Task: estimate the r2SCAN meta-GGA result for GdPt₂Si₂ in P4/nmm.
Answer: colour CIELAB (L*) 73, colour CIELAB (a*) 1, colour CIELAB (b*) 9 and colour CIELAB (C*) 9

Q: What does r2SCAN meta-GGA give for AlLa₂Pd₃ in P6₃/mmc?
A: The electrons per atom (filled shells, La 5d) is 2.2, the band centre from the Fermi level (filled shells, La 5d) is -2.40 eV, the electrons per atom (filled shells, La 4f) is 0.2, the band centre from the Fermi level (filled shells, La 4f) is -1.92 eV, the electrons per atom (filled shells, Pd 4d) is 9.2 and the band centre from the Fermi level (filled shells, Pd 4d) is -3.40 eV.

Q: What does r2SCAN meta-GGA give for AlCoGa in Pnma?
A: The field gradient Vzz (Co) is -2.60 ×10²¹ V/m², the field gradient's asymmetry (Co) is 0.99, the quadrupole coupling size (Co) is 26.4 MHz, the highest NQR line (Co) is 5.07 MHz, the field gradient Vzz (Ga) is 12.6 ×10²¹ V/m² and the field gradient's asymmetry (Ga) is 0.66.

Task: estimate the r2SCAN meta-GGA result for O₃SnSr in P2₁/c.
Answer: energy above hull 76 meV/atom, cohesive energy 5.12 eV/atom, density 6.05 g/cm³ and formation energy with spin-orbit coupling -2.401 eV/atom
Experimentally, O3SnSr (orthorhombic, Pnma) has a density of 6.56 g/cm³ (powder, X-ray density).

Task: estimate the HSE06 hybrid DFT result for MgMnNiO₉P₂ in Pnma.
Answer: sizes of the largest moments within atomic spheres (Mn) 2.37 μB and sizes of the largest moments within atomic spheres (Ni) 1.70 μB

Q: What does r2SCAN meta-GGA give for Sc6IrGa2 in Immm?
A: The net spin moment (with spin-orbit coupling) is 0.21 μB per formula unit.

Q: What does r2SCAN shifted to the HSE06 gap give for Cr₃Mn₂NaS₈ in R3m?
A: The refractive index at 589 nm (across c) is 3.22 and the refractive index at 589 nm (along c) is 3.10.

Q: What does r2SCAN meta-GGA give for Rh₃SiV₂ in Cmmm?
A: The mean Bader charge (V) is 1.10 e, the mean Bader charge (Rh) is -0.96 e and the mean Bader charge (Si) is 0.68 e.

Q: What does r2SCAN meta-GGA give for Cu₂S in P4₃2₁2?
A: The hole mass (in the ab plane) is 1.8 m_e and the hole mass (along c) is 1.9 m_e.
Measurements on Cu2S (P21/c) find a hole mass of 1.82 m_e (2.2e+19 carriers per cm³, 300 K, undoped). Measurements on Cu2S (α, orthorhombic) find a hole mass of 1.8 m_e.

Q: What does r2SCAN meta-GGA give for AgPt₂S₄ in P2/m?
A: The gap slope with pressure is 9.5 meV/GPa, the computed gap slope with log volume is -0.87 eV, the computed least direct gap slope with log volume is -1.72 eV and the hydrostatic bulk modulus is 91.4 GPa.

Task: estimate the r2SCAN meta-GGA result for MoNbV in Imma.
Answer: energy of formation -0.08 eV/atom

Q: What does r2SCAN meta-GGA give for AlGa₅Ir₆ in Immm?
A: The electrons per atom (filled shells, Ir 5d) is 8.1, the band centre from the Fermi level (filled shells, Ir 5d) is -3.92 eV, the electrons per atom (filled shells, Ga 4s) is 1.0, the band centre from the Fermi level (filled shells, Ga 4s) is -9.01 eV, the electrons per atom (filled shells, Ga 4p) is 2.2 and the band centre from the Fermi level (filled shells, Ga 4p) is -5.83 eV.

Q: What does r2SCAN meta-GGA give for Be₂H₂LiP in P2₁/m?
A: The quadrupole coupling size (Be) is 0.275 MHz, the highest NQR line (Be) is 0.138 MHz, the field gradient Vzz (P) is 0.36 ×10²¹ V/m² and the field gradient's asymmetry (P) is 0.98.

Q: What does r2SCAN meta-GGA give for AgAu₂Ca₂ in P4/mbm?
A: The daylight through a 10 nm film is 42 %, the width of hyperbolic range is 0.00 eV and the mean interband ε2 from 800 to 2500 nm is 31.

Q: What does r2SCAN meta-GGA give for the 151Eu Mössbauer effect in ClEuHfO₃ in C2/m?
A: The isomer shift against EuF3 (Eu) is 0.8 mm/s.

Q: What does r2SCAN+rVV10 give for BaBr₄Pt in I-4m2?
A: The energy above hull is 101 meV/atom, the cohesive energy is 3.71 eV/atom, the density is 5.03 g/cm³ and the formation energy with spin-orbit coupling is -1.318 eV/atom.

Task: estimate the r2SCAN+rVV10 result for MnS₄V in P2/m.
Answer: elastic constant (C44) 14.5 GPa, elastic constant (C55) 14.5 GPa, elastic constant (C66) 46.7 GPa, elastic constant (C15) -4.8 GPa, elastic constant (C25) 5.4 GPa and elastic constant (C35) -0.3 GPa

Q: What does r2SCAN meta-GGA give for Ca₃InZn in Cmcm?
A: The field gradient Vzz (Zn) is -0.54 ×10²¹ V/m², the field gradient's asymmetry (Zn) is 0.04, the quadrupole coupling size (Zn) is 1.60 MHz, the highest NQR line (Zn) is 0.479 MHz, the field gradient Vzz (In) is 2.05 ×10²¹ V/m² and the field gradient's asymmetry (In) is 0.10.

Q: What does r2SCAN+U give for FeNa₂Ni₂O₆ in C2/m?
A: The mean Bader basin volume (Na) is 8.0 Å³, the mean Bader basin volume (Ni) is 7.7 Å³, the mean Bader basin volume (Fe) is 6.9 Å³ and the mean Bader basin volume (O) is 13.4 Å³.

Task: estimate the r2SCAN meta-GGA result for AuIn₆La in P4/mmm.
Answer: energy of formation -0.36 eV/atom

Q: What does r2SCAN meta-GGA give for GaGe₅Mn₆Y in P-6m2?
A: The net moment is 0.00 μB/atom.

Q: What does r2SCAN+rVV10 give for NiFeTe2 in P-4m2?
A: The states at Fermi level with spin-orbit coupling is 0.82 per eV per atom.

Q: What does r2SCAN meta-GGA give for F₇KPdZr in Pnna?
A: The nearest neighbours (Zr–F) is 2.00 Å, the nearest neighbours (Pd–F) is 2.17 Å and the nearest neighbours (K–F) is 2.68 Å.

Q: What does r2SCAN meta-GGA give for BSiTi₄ in P4/mcc?
A: The states at the Fermi level is 0.83 per eV per atom.